[RPBE//rev-vdW-DF2] CHCHO* → CHCO* + H* on Rh(100): reaction barrier measured from the adsorbed reactant = 0.58 eV